Relaxed structures from a DFT study of these cases:
- MoO2Cl2 adsorbed on a full inhibitor layer of butanethiol (bound by BuSH + OH* → C4H9S* + H2O; 5.7 per nm²) on wurtzite CoO(0001) with 5.7 bridging OH per nm² (a model of cobalt's native oxide)
- the reaction [C4H9S]* + MoO2Cl2 → Cl* + [C4H9S]MoO2Cl* at a full inhibitor layer of butanethiol (bound by BuSH + OH* → C4H9S* + H2O; 5.7 per nm²) on wurtzite CoO(0001) with 5.7 bridging OH per nm² (a model of cobalt's native oxide)
- the reaction MoO2Cl2 → MoO2Cl* + Cl* at a full inhibitor layer of butanethiol (bound by BuSH + OH* → C4H9S* + H2O; 5.7 per nm²) on wurtzite CoO(0001) with 5.7 bridging OH per nm² (a model of cobalt's native oxide)
- MoO2Cl2 adsorbed on a full inhibitor layer of butanethiol (bound by BuSH + OH* → C4H9S* + H2O; 5.7 per nm²), less one molecule per cell, on wurtzite CoO(0001) with 5.7 bridging OH per nm² (a model of cobalt's native oxide)
- the reaction O-H* + MoO2Cl2 → O-MoO2Cl* + HCl at a full inhibitor layer of butanethiol (bound by BuSH + OH* → C4H9S* + H2O; 5.7 per nm²), less one molecule per cell, on wurtzite CoO(0001) with 5.7 bridging OH per nm² (a model of cobalt's native oxide)
- the reaction MoO2Cl2 → MoO2Cl* + Cl* at a full inhibitor layer of butanethiol (bound by BuSH + OH* → C4H9S* + H2O; 5.7 per nm²), less one molecule per cell, on wurtzite CoO(0001) with 5.7 bridging OH per nm² (a model of cobalt's native oxide)
- the reaction [C4H9S]* + MoO2Cl2 → Cl* + [C4H9S]MoO2Cl at a full inhibitor layer of butanethiol (bound by BuSH + OH* → C4H9S* + H2O; 5.7 per nm²), less one molecule per cell, on wurtzite CoO(0001) with 5.7 bridging OH per nm² (a model of cobalt's native oxide)

They can include metastable forms and reference structures, such as a clean host or a free molecule. Learned potentials proposed many of the starting structures, and made any amorphous part.

A slab (C32Cl2Co48H80MoO50S8, net moment 0.1 μB), relaxed in r2SCAN+rVV10 with the first 40 atoms held:
221
Lattice="12.7368 0 0 -6.3684 11.0304 0 0 0 32.5" pbc="T T F"
H 1.754 0.906 6.001
H 8.122 0.905 6.001
H 0.161 3.662 6
H 6.529 3.664 6.001
H -1.429 6.42 6.001
H 4.937 6.42 6.001
H -3.023 9.176 6.001
H 3.343 9.177 6.001
O 1.616 0.841 6.953
O 7.983 0.842 6.953
O 4.662 0.851 7.036
O 11.029 0.853 7.035
O 0.023 3.599 6.952
O 3.07 3.609 7.035
O 6.391 3.6 6.953
O 9.437 3.61 7.036
O -1.568 6.356 6.953
O 1.477 6.366 7.036
O 4.799 6.357 6.953
O 7.845 6.368 7.035
O -3.161 9.113 6.953
O -0.115 9.124 7.035
O 3.206 9.114 6.953
O 6.253 9.125 7.036
Co -0.131 1.685 7.573
Co 6.237 1.686 7.574
Co -1.722 4.443 7.574
Co 4.645 4.444 7.574
Co -3.314 7.199 7.574
Co 3.053 7.201 7.574
Co -4.906 9.958 7.574
Co 1.461 9.959 7.574
Co 3.227 1.888 7.74
Co 9.595 1.89 7.74
Co 1.635 4.645 7.739
Co 8.002 4.647 7.74
Co 0.044 7.403 7.741
Co 6.411 7.405 7.739
Co -1.549 10.16 7.74
Co 4.818 10.162 7.739
O -0.095 1.846 9.525
O 6.276 1.848 9.528
O -1.642 4.587 9.545
O 4.729 4.589 9.545
O -3.234 7.344 9.547
O 3.134 7.348 9.546
O -4.749 10.129 9.521
O 1.62 10.134 9.523
O 3.151 1.809 9.685
O 9.517 1.809 9.686
O 1.616 4.587 9.668
O 7.987 4.589 9.67
O -0.137 7.341 9.656
O 6.235 7.339 9.657
O -1.661 10.09 9.684
O 4.707 10.086 9.683
Co 1.49 0.931 10.195
Co 7.858 0.933 10.21
Co -0.04 3.686 10.18
Co 6.331 3.688 10.184
Co 1.511 6.465 10.208
Co 7.881 6.463 10.217
Co 0.008 9.218 10.184
Co 6.376 9.216 10.186
Co 4.749 0.902 10.348
Co 11.114 0.899 10.346
Co 3.187 3.65 10.346
Co -1.705 6.388 10.318
Co 4.663 6.392 10.315
Co -3.246 9.145 10.318
Co 3.119 9.148 10.323
Co 9.555 3.648 10.353
O 1.375 1.002 12.128
O 7.74 1.01 12.145
O 0.154 3.751 12.093
O 6.528 3.764 12.097
O 1.328 6.547 12.129
O 7.702 6.551 12.14
O 0.133 9.307 12.092
O 6.501 9.303 12.095
O 4.7 0.836 12.311
O 11.069 0.824 12.307
O 3.196 3.593 12.303
O 9.568 3.588 12.313
O -1.683 6.31 12.28
O 4.681 6.319 12.278
O -3.19 9.045 12.292
O 3.17 9.046 12.298
Co 1.667 4.742 12.813
Co 8.046 4.747 12.823
Co -0.213 7.496 12.836
Co 6.156 7.496 12.842
Co -4.69 10.215 12.826
Co 1.673 10.221 12.842
Co 3.028 1.728 12.924
Co 9.405 1.721 12.936
Co -0.157 1.941 12.869
Co 6.207 1.961 12.877
Co -1.502 4.449 12.936
Co 4.86 4.459 12.926
Co -3.354 7.187 12.929
Co 3.005 7.184 12.924
Co -1.558 9.986 12.911
Co 4.81 9.977 12.914
S 2.72 0.188 14.7
S 9.098 0.185 14.721
S -0.623 3.254 14.696
S 5.721 3.284 14.7
S 2.685 5.661 14.705
S 9.078 5.676 14.717
S -0.67 8.819 14.671
S 5.676 8.806 14.685
H 0.477 0.45 15.589
H 6.872 0.41 15.65
H 0.453 5.932 15.598
H 6.841 5.964 15.591
H 3.581 2.849 15.704
H 3.533 8.363 15.677
H 10.008 2.829 15.78
H -2.773 8.423 15.764
C 7.854 0.79 15.943
H 7.829 1.88 15.881
C 1.44 6.28 15.914
C 7.828 6.305 15.915
H 1.443 7.371 15.877
H 7.839 7.397 15.876
C 1.473 0.714 15.953
H 1.526 1.802 16.043
C 4.612 2.74 16.047
C 4.563 8.241 16.02
C 11.051 2.732 16.09
C -1.73 8.293 16.061
H 4.804 1.677 16.215
H -1.551 7.226 16.22
H 4.748 7.173 16.164
H 11.255 1.675 16.279
H -1.644 4.632 17.059
H 4.577 4.598 17.107
H -4.674 9.976 17.132
H 4.538 10.074 17.117
H -1.673 10.152 17.117
C 1.768 0.032 17.273
C 8.219 0.334 17.343
C -1.405 3.591 17.309
C 4.85 3.555 17.305
H 1.71 4.691 17.332
H 8.094 4.714 17.331
C 1.773 5.785 17.309
C 8.14 5.81 17.314
C 4.803 9.026 17.295
C -1.412 9.104 17.304
H 1.83 10.269 17.386
H -0.334 3.561 17.543
H 5.919 3.553 17.546
H 2.811 6.04 17.545
H 5.87 9.01 17.54
H -0.332 9.084 17.487
H 2.805 0.237 17.563
H 9.248 0.635 17.569
H 9.169 6.083 17.575
H 12.537 0.271 18.116
H 6.157 6.081 18.097
H 6.257 0.582 18.189
H -0.176 6.055 18.174
H 2.932 8.516 18.225
H 7.272 2.006 18.306
H 2.986 3.059 18.271
H 9.471 3.105 18.281
C 7.178 6.39 18.345
H 0.845 7.475 18.255
H 7.195 7.483 18.27
C 0.839 0.467 18.4
C 7.28 0.913 18.396
C 0.85 6.385 18.364
H -3.229 8.659 18.369
C 4.059 3.027 18.497
C 10.536 3.162 18.536
C 4 8.478 18.469
C -2.148 8.592 18.537
H 0.922 1.549 18.552
H 4.242 7.416 18.603
H 4.304 1.969 18.653
H -1.924 7.528 18.672
H 10.837 2.151 18.835
H -2.316 5.132 19.432
H -5.163 9.689 19.54
H 4.147 4.877 19.622
H 4.113 10.299 19.649
C -2 4.121 19.7
H -1.928 10.429 19.671
C -5.198 10.772 19.697
C 7.68 0.524 19.812
C 4.347 3.811 19.768
C 1.263 6.021 19.783
C 7.516 5.976 19.77
C 4.27 9.224 19.767
C -1.764 9.355 19.796
H 1.347 4.938 19.905
H 7.576 4.888 19.86
H 1.376 10.468 19.916
H -0.943 4.178 19.972
H 2.236 6.454 20.027
H -0.705 9.212 20.026
H 2.146 0.05 20.078
H 8.659 0.935 20.07
H 5.397 3.711 20.056
H 8.482 6.385 20.075
H 5.303 9.077 20.089
H 6.958 0.887 20.547
H 6.763 6.328 20.478
H 0.541 6.388 20.517
H -5.946 10.962 20.467
H 3.73 3.469 20.6
H 10.171 3.817 20.582
H 3.617 8.881 20.573
H -2.343 9.028 20.661
O 1.156 2.707 20.927
O 11.502 1.572 21.622
Mo 0.122 2.373 22.214
Cl -0.479 4.309 23.206
Cl 1.184 1.066 23.715

A slab (C32Cl2Co48H80MoO50S8, net moment 0.1 μB), relaxed in r2SCAN+rVV10 with the first 40 atoms held:
221
Lattice="12.7368 0 0 -6.3684 11.0304 0 0 0 32.5" pbc="T T F"
H 1.754 0.906 6.001
H 8.122 0.905 6.001
H 0.161 3.662 6
H 6.529 3.664 6.001
H -1.429 6.42 6.001
H 4.937 6.42 6.001
H -3.023 9.176 6.001
H 3.343 9.177 6.001
O 1.616 0.841 6.953
O 7.983 0.842 6.953
O 4.662 0.851 7.036
O 11.029 0.853 7.035
O 0.023 3.599 6.952
O 3.07 3.609 7.035
O 6.391 3.6 6.953
O 9.437 3.61 7.036
O -1.568 6.356 6.953
O 1.477 6.366 7.036
O 4.799 6.357 6.953
O 7.845 6.368 7.035
O -3.161 9.113 6.953
O -0.115 9.124 7.035
O 3.206 9.114 6.953
O 6.253 9.125 7.036
Co -0.131 1.685 7.573
Co 6.237 1.686 7.574
Co -1.722 4.443 7.574
Co 4.645 4.444 7.574
Co -3.314 7.199 7.574
Co 3.053 7.201 7.574
Co -4.906 9.958 7.574
Co 1.461 9.959 7.574
Co 3.227 1.888 7.74
Co 9.595 1.89 7.74
Co 1.635 4.645 7.739
Co 8.002 4.647 7.74
Co 0.044 7.403 7.741
Co 6.411 7.405 7.739
Co -1.549 10.16 7.74
Co 4.818 10.162 7.739
O -0.092 1.843 9.528
O 6.277 1.843 9.528
O -1.639 4.584 9.545
O 4.728 4.583 9.545
O -3.233 7.342 9.546
O 3.134 7.344 9.546
O -4.748 10.127 9.522
O 1.62 10.128 9.522
O 3.152 1.804 9.687
O 9.52 1.804 9.687
O 1.62 4.583 9.668
O 7.989 4.583 9.668
O -0.132 7.335 9.658
O 6.236 7.334 9.656
O -1.657 10.084 9.684
O 4.711 10.085 9.684
Co 1.492 0.927 10.204
Co 7.861 0.927 10.206
Co -0.036 3.683 10.182
Co 6.332 3.683 10.179
Co 1.515 6.458 10.214
Co 7.883 6.458 10.213
Co 0.011 9.212 10.186
Co 6.378 9.212 10.184
Co 4.75 0.896 10.349
Co -1.704 6.385 10.314
Co 4.663 6.385 10.311
Co -3.245 9.143 10.317
Co 3.123 9.145 10.319
Co 11.119 0.896 10.35
Co 3.187 3.643 10.352
Co 9.557 3.643 10.35
O 1.372 0.999 12.137
O 7.743 1.001 12.14
O 0.157 3.756 12.096
O 6.525 3.756 12.093
O 1.339 6.544 12.135
O 7.706 6.542 12.134
O 0.136 9.298 12.096
O 6.5 9.295 12.093
O 4.704 0.827 12.312
O 11.073 0.826 12.313
O 3.195 3.582 12.311
O 9.568 3.583 12.309
O -1.684 6.312 12.277
O 4.682 6.311 12.273
O -3.188 9.046 12.289
O 3.179 9.049 12.291
Co 1.673 4.738 12.828
Co 8.042 4.735 12.824
Co -0.208 7.489 12.838
Co 6.158 7.485 12.836
Co -4.695 10.208 12.832
Co 1.675 10.212 12.839
Co 3.032 1.713 12.928
Co 9.403 1.716 12.932
Co -0.158 1.951 12.873
Co 6.211 1.953 12.872
Co -1.505 4.453 12.93
Co 4.863 4.452 12.925
Co -3.355 7.188 12.925
Co 3.016 7.19 12.925
Co -1.553 9.977 12.916
Co 4.815 9.976 12.918
S 2.72 0.16 14.707
S 9.09 0.171 14.717
S -0.634 3.275 14.7
S 5.727 3.275 14.699
S 2.708 5.674 14.71
S 9.068 5.666 14.709
S -0.678 8.799 14.682
S 5.69 8.793 14.679
H 0.479 0.399 15.6
H 6.846 0.413 15.602
H 0.482 5.942 15.623
H 6.832 5.957 15.588
H 3.584 2.863 15.708
H 9.974 2.864 15.742
H -2.805 8.389 15.722
H 3.574 8.38 15.741
C 1.465 0.738 15.928
C 7.83 0.753 15.932
H 1.469 1.83 15.919
H 7.834 1.845 15.918
C 1.472 6.288 15.932
C 7.822 6.274 15.924
H 1.476 7.38 15.9
H 7.849 7.366 15.919
C 4.616 2.726 16.04
C -1.769 8.251 16.041
C 11.01 2.742 16.065
C 4.613 8.263 16.056
H 4.786 1.655 16.183
H 11.191 1.676 16.229
H -1.596 7.182 16.185
H 4.801 7.199 16.227
H -1.71 4.601 17.121
H 4.617 4.556 17.149
H -1.743 10.089 17.136
H 4.655 10.137 17.076
C 1.793 0.204 17.309
C 8.151 0.227 17.318
C 4.878 3.505 17.315
C -1.453 3.554 17.317
H 8.06 4.631 17.28
H 1.781 4.684 17.321
C 8.129 5.725 17.304
C 1.817 5.78 17.319
C -1.487 9.037 17.309
C 4.898 9.09 17.295
H -4.635 10.139 17.297
H 1.733 10.162 17.308
H -0.379 3.533 17.539
H 5.949 3.482 17.546
H -0.413 9.009 17.526
H 5.971 9.059 17.517
H 2.83 0.455 17.557
H 9.183 0.488 17.576
H 9.166 5.964 17.567
H 2.849 6.057 17.562
H 6.18 0.479 18.139
H 6.163 5.999 18.137
H -0.163 0.46 18.167
H -0.144 6.014 18.171
H 0.879 1.86 18.333
H 7.22 1.877 18.332
H 3.019 3.008 18.278
H 9.431 3.086 18.308
H 0.883 7.426 18.338
H 7.224 7.378 18.342
H -3.337 8.551 18.295
H 3.041 8.643 18.287
C 0.867 0.764 18.382
C 7.206 0.782 18.377
C 0.882 6.33 18.389
C 7.195 6.282 18.372
C 4.091 2.952 18.497
C 10.505 3.044 18.524
C -2.263 8.501 18.506
C 4.113 8.624 18.516
H 4.323 1.886 18.614
H -2.029 7.438 18.64
H 10.742 1.985 18.683
H 4.362 7.579 18.736
H 4.217 10.536 19.53
H -2.122 4.897 19.642
H 4.209 4.755 19.696
C 4.404 9.479 19.739
H -2.136 10.327 19.668
C 1.264 0.315 19.781
C 7.571 0.329 19.783
C 4.401 3.682 19.794
C -1.921 3.832 19.787
H 7.596 4.711 19.817
C 7.56 5.803 19.77
C 1.281 5.889 19.79
C -1.945 9.257 19.787
H -5.039 10.255 19.839
H 1.263 10.269 19.843
H 1.35 4.799 19.854
H 5.451 9.38 20.036
H 2.244 0.715 20.052
H 8.546 0.725 20.078
H 5.451 3.563 20.072
H -0.867 3.732 20.057
H 8.546 6.175 20.062
H 2.258 6.297 20.06
H -0.893 9.139 20.056
H 0.543 0.645 20.531
H 6.837 0.666 20.518
H 6.835 6.144 20.51
H 0.56 6.22 20.54
H 3.794 3.305 20.621
H 10.217 3.494 20.635
H -2.548 8.904 20.626
H 3.791 9.188 20.593
O 4.488 6.761 21.472
O 5.733 4.698 22.741
Mo 4.497 5.828 22.874
Cl 2.506 4.792 23.114
Cl 4.88 7.157 24.656

A slab (C32Cl2Co48H80MoO50S8, net moment 0.1 μB), relaxed in r2SCAN+rVV10 with the first 40 atoms held:
221
Lattice="12.7368 0 0 -6.3684 11.0304 0 0 0 32.5" pbc="T T F"
H 1.754 0.906 6.001
H 8.122 0.905 6.001
H 0.161 3.662 6
H 6.529 3.664 6.001
H -1.429 6.42 6.001
H 4.937 6.42 6.001
H -3.023 9.176 6.001
H 3.343 9.177 6.001
O 1.616 0.841 6.953
O 7.983 0.842 6.953
O 4.662 0.851 7.036
O 11.029 0.853 7.035
O 0.023 3.599 6.952
O 3.07 3.609 7.035
O 6.391 3.6 6.953
O 9.437 3.61 7.036
O -1.568 6.356 6.953
O 1.477 6.366 7.036
O 4.799 6.357 6.953
O 7.845 6.368 7.035
O -3.161 9.113 6.953
O -0.115 9.124 7.035
O 3.206 9.114 6.953
O 6.253 9.125 7.036
Co -0.131 1.685 7.573
Co 6.237 1.686 7.574
Co -1.722 4.443 7.574
Co 4.645 4.444 7.574
Co -3.314 7.199 7.574
Co 3.053 7.201 7.574
Co -4.906 9.958 7.574
Co 1.461 9.959 7.574
Co 3.227 1.888 7.74
Co 9.595 1.89 7.74
Co 1.635 4.645 7.739
Co 8.002 4.647 7.74
Co 0.044 7.403 7.741
Co 6.411 7.405 7.739
Co -1.549 10.16 7.74
Co 4.818 10.162 7.739
O -0.093 1.84 9.526
O 6.279 1.843 9.528
O -1.64 4.581 9.545
O 4.732 4.584 9.545
O -3.232 7.339 9.547
O 3.137 7.343 9.546
O -4.747 10.124 9.521
O 1.62 10.129 9.524
O 3.154 1.804 9.685
O 9.519 1.804 9.687
O 1.618 4.581 9.667
O 7.99 4.582 9.669
O -0.133 7.334 9.657
O 6.241 7.333 9.657
O -1.658 10.084 9.684
O 4.71 10.081 9.683
Co 1.493 0.925 10.195
Co 7.861 0.927 10.211
Co -0.038 3.68 10.181
Co 6.335 3.682 10.184
Co 1.515 6.457 10.209
Co 7.886 6.456 10.218
Co 0.01 9.212 10.185
Co 6.378 9.21 10.186
Co 4.751 0.897 10.348
Co 11.116 0.894 10.346
Co 3.19 3.645 10.345
Co -1.703 6.382 10.316
Co 4.667 6.386 10.313
Co -3.244 9.141 10.316
Co 3.121 9.143 10.321
Co 9.557 3.642 10.355
O 1.379 0.998 12.127
O 7.744 1.004 12.147
O 0.157 3.746 12.094
O 6.531 3.759 12.098
O 1.335 6.541 12.13
O 7.711 6.543 12.141
O 0.134 9.298 12.093
O 6.505 9.297 12.095
O 4.702 0.83 12.31
O 11.072 0.817 12.308
O 3.199 3.588 12.302
O 9.569 3.579 12.315
O -1.682 6.301 12.279
O 4.686 6.313 12.275
O -3.19 9.043 12.289
O 3.174 9.042 12.294
Co 1.669 4.735 12.818
Co 8.049 4.739 12.83
Co -0.21 7.484 12.832
Co 6.163 7.488 12.838
Co -4.688 10.212 12.829
Co 1.674 10.213 12.841
Co 3.03 1.724 12.925
Co 9.408 1.71 12.938
Co -0.155 1.935 12.868
Co 6.208 1.955 12.874
Co -1.502 4.441 12.936
Co 4.863 4.454 12.925
Co -3.347 7.186 12.93
Co 3.011 7.18 12.922
Co -1.557 9.98 12.91
Co 4.813 9.969 12.913
S 2.725 0.186 14.704
S 9.098 0.165 14.725
S -0.617 3.247 14.694
S 5.723 3.279 14.698
S 2.694 5.655 14.706
S 9.085 5.671 14.721
S -0.675 8.805 14.665
S 5.686 8.797 14.68
H 0.49 0.411 15.622
H 0.469 5.88 15.627
H 6.855 5.895 15.632
H 6.876 0.332 15.675
H 3.592 2.834 15.722
H 3.557 8.34 15.701
H 7.772 1.847 15.843
H 10.018 2.818 15.787
H 1.415 7.359 15.849
H -2.765 8.413 15.792
C 7.845 0.762 15.941
C 1.448 6.27 15.917
C 7.832 6.287 15.925
H 7.797 7.376 15.854
C 1.483 0.713 15.964
H 1.508 1.803 16.024
C 4.593 8.244 16.034
C 4.627 2.745 16.059
C 11.063 2.73 16.092
C -1.716 8.294 16.075
H 4.834 1.688 16.243
H -1.528 7.231 16.248
H 4.799 7.184 16.203
H 11.274 1.676 16.289
H -1.643 4.637 17.051
H 4.566 4.618 17.091
H 4.553 10.106 17.081
H -1.659 10.169 17.103
H -4.599 10.013 17.185
C 1.819 0.073 17.296
C -1.39 3.6 17.303
C 4.864 3.584 17.301
C 1.816 5.827 17.322
C 8.189 5.847 17.333
C -1.382 9.127 17.299
C 4.834 9.067 17.286
C 8.242 0.376 17.355
H 1.798 4.732 17.377
H 8.189 4.752 17.383
H 1.889 10.314 17.447
H -0.316 3.583 17.525
H 5.936 3.609 17.526
H 2.845 6.131 17.539
H -0.297 9.122 17.455
H 5.904 9.073 17.518
H 2.856 0.31 17.559
H 9.263 0.719 17.552
H -3.527 6.171 17.567
H 6.209 6.067 18.139
H -0.136 0.288 18.179
H 6.282 0.601 18.21
H 7.25 2.06 18.245
H -0.137 6.054 18.187
H 0.839 7.507 18.233
H 2.984 8.529 18.243
H 3.026 3.061 18.303
H 9.5 3.111 18.3
H 7.198 7.508 18.267
C 0.905 0.515 18.434
C 7.296 0.974 18.39
C 0.88 6.421 18.367
C 7.222 6.417 18.366
H -3.165 8.692 18.425
C 4.102 3.057 18.513
C 10.568 3.168 18.54
C 4.053 8.542 18.485
H 0.966 1.603 18.557
C -2.079 8.627 18.558
H 4.374 2.008 18.681
H 4.335 7.499 18.668
H -1.851 7.563 18.696
H 10.874 2.155 18.828
H -2.257 5.139 19.438
H 4.149 4.922 19.615
H -5.047 9.774 19.615
H 4.067 10.419 19.569
C -1.95 4.124 19.703
C 4.295 9.364 19.742
H -1.831 10.471 19.674
C -5.082 10.861 19.74
C 7.716 0.673 19.822
C 4.391 3.867 19.768
C 7.592 6.046 19.794
C 1.304 6.102 19.793
C -1.653 9.399 19.798
H 1.409 5.025 19.942
H 7.677 4.962 19.91
H 8.688 1.122 20.044
H 5.45 3.807 20.033
H -0.89 4.17 19.968
H 2.27 6.56 20.022
H -0.586 9.264 19.989
H 1.439 10.627 19.988
H 2.273 0.158 20.076
H 8.554 6.482 20.075
H 5.34 9.3 20.053
H 0.572 0.046 20.534
H 6.994 1.062 20.542
H 6.843 6.399 20.506
H 0.578 6.474 20.519
H 3.807 3.512 20.618
H 10.218 3.83 20.588
H 3.677 9.023 20.575
H -2.197 9.074 20.687
O 1.128 2.792 20.98
Cl 11.162 1.312 22.039
Mo 0.226 2.635 22.394
Cl -0.405 4.674 23.124
O 1.209 1.919 23.551

A slab (C32Cl2Co48H80MoO50S8), relaxed in r2SCAN+rVV10 with the first 40 atoms held:
221
Lattice="12.7368 0 0 -6.3684 11.0304 0 0 0 32.5" pbc="T T F"
H 1.754 0.906 6.001
H 8.122 0.905 6.001
H 0.161 3.662 6
H 6.529 3.664 6.001
H -1.429 6.42 6.001
H 4.937 6.42 6.001
H -3.023 9.176 6.001
H 3.343 9.177 6.001
O 1.616 0.841 6.953
O 7.983 0.842 6.953
O 4.662 0.851 7.036
O 11.029 0.853 7.035
O 0.023 3.599 6.952
O 3.07 3.609 7.035
O 6.391 3.6 6.953
O 9.437 3.61 7.036
O -1.568 6.356 6.953
O 1.477 6.366 7.036
O 4.799 6.357 6.953
O 7.845 6.368 7.035
O -3.161 9.113 6.953
O -0.115 9.124 7.035
O 3.206 9.114 6.953
O 6.253 9.125 7.036
Co -0.131 1.685 7.573
Co 6.237 1.686 7.574
Co -1.722 4.443 7.574
Co 4.645 4.444 7.574
Co -3.314 7.199 7.574
Co 3.053 7.201 7.574
Co -4.906 9.958 7.574
Co 1.461 9.959 7.574
Co 3.227 1.888 7.74
Co 9.595 1.89 7.74
Co 1.635 4.645 7.739
Co 8.002 4.647 7.74
Co 0.044 7.403 7.741
Co 6.411 7.405 7.739
Co -1.549 10.16 7.74
Co 4.818 10.162 7.739
O -3.271 7.537 9.444
O -0.083 1.892 9.52
O 6.326 1.866 9.534
O -1.614 4.602 9.536
O 4.756 4.602 9.548
O 1.579 10.095 9.528
O -4.789 10.151 9.523
O 3.109 7.34 9.572
O 3.168 1.835 9.679
O 9.495 1.771 9.681
O 7.996 4.54 9.652
O 1.642 4.605 9.683
O -0.235 7.224 9.694
O 6.364 7.277 9.699
O 4.707 10.045 9.695
O -1.612 10.124 9.671
Co 7.855 0.876 10.247
Co 1.502 0.96 10.157
Co -0.021 3.722 10.215
Co 6.345 3.697 10.226
Co -1.916 6.39 10.241
Co 8.005 6.417 10.221
Co -0.011 9.118 10.151
Co 6.381 9.166 10.214
Co 4.781 0.937 10.315
Co 11.13 0.891 10.278
Co 9.606 3.625 10.316
Co 4.704 6.421 10.281
Co 1.472 6.462 10.275
Co 3.079 9.15 10.35
Co -3.23 9.258 10.306
Co 3.223 3.67 10.359
O -3.434 6.07 11.611
O 0.107 9.157 12.031
O 1.491 0.96 12.091
O 0.205 3.817 12.127
O 6.669 3.877 12.124
O 6.474 9.243 12.137
O 7.819 0.919 12.197
O 11.203 0.893 12.235
O 9.872 3.46 12.245
O 4.755 6.411 12.227
O 1.372 6.548 12.238
O 4.816 0.896 12.267
O 3.317 3.574 12.318
O -3.041 9.155 12.261
O 3.074 9.194 12.329
Co 0.007 1.928 12.837
Co 6.334 1.992 12.838
Co 8.383 4.614 12.751
Co 1.812 4.71 12.829
Co 4.771 10.09 12.84
Co -4.685 10.161 12.783
Co 3.138 1.694 12.909
Co 9.496 1.685 12.885
Co 3.073 7.32 12.869
Co -1.362 10.064 12.902
Co 4.969 4.505 13.046
Co -3.181 7.368 12.975
Co -0.029 7.568 13.068
Co 5.887 7.658 13.163
Co -1.35 4.263 13.266
Co 1.729 10.319 13.28
O -1.517 6.297 13.687
S 7.63 6.619 14.081
S 3.307 5.754 14.549
S -3.479 11.009 14.591
S 5.872 3.153 14.707
S 0.058 9.417 14.66
S 0.072 3.122 14.772
S 5.471 9.239 14.77
S 9.502 0.614 14.858
Cl 9.515 4.274 15.014
Mo -1.843 6.279 15.621
H 3.746 2.993 15.8
O -2.446 7.86 15.76
H 0.864 0.142 15.852
H 7.461 1.407 15.898
H 4.617 1.462 15.862
C 7.485 6.864 15.914
H 3.329 9.15 15.868
C 4.725 2.54 15.992
H 1.508 5.161 15.97
H 7.015 7.848 15.982
C 1.904 0.359 16.094
C 2.329 5.857 16.09
O -0.244 6.32 16.132
H 1.921 6.866 16.082
C 4.343 8.848 16.144
H 5.798 5.573 16.173
C 8.354 0.896 16.26
H 2.006 1.43 16.277
H 8.486 6.975 16.305
H 4.359 7.764 16.264
H -1.592 9.71 16.29
C -0.521 9.877 16.343
H -0.564 1.475 16.388
C -0.615 2.564 16.369
H 11.07 2.841 16.368
H -0.346 10.948 16.432
H 1.713 10.918 16.562
C 6.72 5.828 16.702
H 7.306 4.909 16.775
H -4.17 9.521 17.127
H 4.803 10.639 17.222
H 8.918 2.702 17.313
H 0.041 8.037 17.291
C -4.006 10.59 17.302
C 5.234 2.893 17.38
C 3.028 5.596 17.407
H 4.006 6.075 17.437
C 4.829 9.558 17.397
H -2.929 10.715 17.427
C 8.952 1.617 17.462
H 6.281 2.593 17.469
H 1.161 2.926 17.544
H 5.226 3.974 17.501
H 0.039 4.274 17.48
H 3.192 4.525 17.539
C 0.09 9.104 17.494
H 10.006 1.354 17.573
C 0.096 3.187 17.556
H 5.881 9.3 17.561
H 1.152 9.35 17.6
Cl -2.507 5.483 17.769
H 5.697 7.218 17.962
C 6.357 6.359 18.096
H 3.353 2.528 18.348
H 4.451 1.17 18.401
H 2.045 7.211 18.413
C 4.407 2.259 18.49
H 1.164 5.712 18.485
H 2.972 9.465 18.467
H -5.775 10.833 18.505
C 1.662 0.017 18.579
H 7.142 1.283 18.596
H 5.757 5.599 18.606
C 2.171 6.134 18.552
H 8.17 7.482 18.555
C 4.022 9.21 18.639
H 1.743 1.104 18.655
H -1.694 9.117 18.679
C 8.223 1.241 18.755
H 4.042 8.129 18.795
C -0.641 9.391 18.802
H -0.589 1.652 18.899
C -0.545 2.745 18.867
H -1.577 3.101 18.876
H 8.439 0.196 18.999
C 7.492 6.766 19.023
H -0.62 10.466 19.016
H 8.091 5.909 19.327
H 8.374 3.179 19.718
H -0.125 7.545 19.806
H -4.18 9.331 19.808
C -4.138 10.422 19.845
H 4.501 10.997 19.775
C 8.601 2.13 19.931
C 4.858 2.68 19.881
C 2.757 5.857 19.928
H 7.084 7.231 19.924
C 4.526 9.911 19.892
H 4.845 3.766 19.987
H 3.769 6.263 20.02
C -0.054 8.622 19.977
H -3.092 10.706 19.985
H 9.669 2.064 20.146
H 5.876 2.345 20.085
H 1.227 2.938 20.108
C 0.183 3.266 20.096
H 0.178 4.358 20.12
H 2.813 4.785 20.123
H 1.002 8.867 20.124
H 5.558 9.625 20.111
H 4.208 2.262 20.654
H 2.146 6.305 20.715
H -4.692 10.749 20.727
H 8.065 1.845 20.838
H 3.918 9.656 20.763
H -0.583 8.85 20.905
H -0.285 2.911 21.017
